Calculated properties

cubic gallium mononitride, +0.8% [110] uniaxial strain | GLLB-SC | hole mass (harmonic mean over directions) 0.425 m_e [experiment: unstrained GaN (wurtzite, P63mc): hole mass 0.8 m_e (approximate)]
indium tin chromium chloride (InSnCrCl₆) in No. 143 | LDA (remark: doubtful) | hole mass (harmonic mean over directions) 2.374 m_e
LiLuNiSn in F-43m | PBEsol | hole mass (harmonic mean over directions) 0.284 m_e | shear modulus (Hill average) 67.32 GPa | Young's modulus (Hill average) 163.5 GPa | elastic constant C11 167.2 GPa | elastic constant C12 59.62 GPa
C₁₀H₁₀F₄N₂Zn in No. 14 | r2SCAN+D3(BJ)-ATM | hole mass (harmonic mean over directions) 3.558 m_e
Li₂Ta₂SeO₃ in No. 156 | PBEsol | hole mass (harmonic mean over directions) 0.748 m_e
tin platinum sulfide (SnPt₃S₈) in No. 12, -1.2% (100) biaxial strain | rev-vdW-DF2 | hole mass (harmonic mean over directions) 0.949 m_e | energy relative to the unstrained cell 3.213 meV/atom | mean in-plane stress, positive in tension -2.190 GPa
Sn₃PtS₂Se₆ in No. 10 | r2SCAN+D3(BJ) | hole mass (harmonic mean over directions) 0.495 m_e
Ga₄TeSeS₂, sheet, uniaxial strain of +1.5% parallel to the shortest primitive vector | MS2 | hole mass (harmonic mean over directions) 0.236 m_e
Al₂TiO₅ (dialuminium titanium pentaoxide) in No. 58, +3% (010) biaxial strain, out-of-plane dimension fixed | PBEsol (remark: doubtful) | hole mass (harmonic mean over directions) 4.157 m_e
Ge₂SeTe in No. 8 | EV93 (remark: doubtful) | hole mass (harmonic mean over directions) 0.212 m_e
ZrGeO₄ (zirconium orthogermanate) in No. 125 | r²SCAN (remark: doubtful) | hole mass (harmonic mean over directions) 2.147 m_e
C16H4Cl4N4 in P-1, at 2 GPa | SG4 | hole mass (harmonic mean over directions) 1.474 m_e
K2TiWN4 in I-4 | WC | hole mass (harmonic mean over directions) 0.864 m_e
CS14 in R-3m, at 6 GPa | LDA (remark: doubtful) | hole mass (harmonic mean over directions) 1.067 m_e
PbHg₃SeTe₃ in No. 25 | r²SCAN (remark: doubtful: two programs disagree under PBEsol) | hole mass (harmonic mean over directions) 2.196 m_e
Sc₂Si₄O₁₁ in No. 2, under an applied pressure of 3 GPa | r2SCAN+D3(BJ) (remark: doubtful) | hole mass (harmonic mean over directions) 5.742 m_e
Bi7SbTe12 in Pm | rev-vdW-DF2 | hole mass (harmonic mean over directions) 0.142 m_e
dimorphite (As4S3) in Pnma, +0.5% biaxial strain in the (001) plane | rev-vdW-DF2 | hole mass (harmonic mean over directions) 1.230 m_e | energy relative to the unstrained cell 0.046 meV/atom | mean in-plane stress, positive in tension 0.078 GPa
SnGe5N8 in F-43m | MVS | hole mass (harmonic mean over directions) 0.931 m_e
RbNa2MnO4 in I-4, on the lattice of RbNa2ReO4 | HSE06 (remark: doubtful) | hole mass (harmonic mean over directions) 3.575 m_e
orpiment (diarsenic trisulfide) in No. 14, +2% (010) biaxial strain | r2SCAN+D3(BJ) | hole mass (harmonic mean over directions) 1.200 m_e | energy relative to the unstrained cell 4.508 meV/atom | mean in-plane stress, positive in tension 1.559 GPa
TiPdGe in F-43m | LDA | hole mass (harmonic mean over directions) 0.843 m_e
C₂₆H₁₀F₄S₄ in No. 14, under an applied pressure of 1 GPa | r2SCAN+D3(BJ) (remark: doubtful) | hole mass (harmonic mean over directions) 4.373 m_e
Ti₃Pd₃GeSi₂ in No. 44 | HLE17 | hole mass (harmonic mean over directions) 1.041 m_e | median energy of the optical transitions 1.898 eV
barium scandium oxide (Ba₂Sc₂O₅) in No. 123 | HLE16 (remark: doubtful) | hole mass (harmonic mean over directions) 1.560 m_e
C₁₆H₁₀ZnN₄O₂ in No. 2, +2.4% [100] uniaxial strain | r2SCAN+D3(BJ) (remark: doubtful) | hole mass (harmonic mean over directions) 3.468 m_e
Te₂O₂SeS in No. 6, +1% (001) biaxial strain | r2SCAN+D3(BJ) | hole mass (harmonic mean over directions) 0.714 m_e | median energy of the optical transitions 4.142 eV | energy relative to the unstrained cell 0.983 meV/atom | mean in-plane stress, positive in tension 0.856 GPa
RbNiO₆I in No. 149 | LDA | hole mass (harmonic mean over directions) 3.791 m_e
ZnO (zinc monoxide) in No. 156, +3.6% (0001) biaxial strain, out-of-plane dimension fixed | PBEsol | hole mass (harmonic mean over directions) 0.327 m_e | median energy of the optical transitions 4.976 eV | energy relative to the unstrained cell 28.70 meV/atom | mean in-plane stress, positive in tension 10.25 GPa [experiment: unstrained ZnO (P63mc): hole mass 0.59 m_e (overall value)]
beryllium copper indium telluride (Be₂CuInTe₄) in No. 121 | LDA | hole mass (harmonic mean over directions) 0.214 m_e
CH₇P₇Se₄ in No. 7 | r2SCAN+D3(BJ) | hole mass (harmonic mean over directions) 1.568 m_e
Pb4CdS4Te in I4/m, +1% uniaxial strain along [100] | PBEsol (remark: doubtful) | hole mass (harmonic mean over directions) 0.442 m_e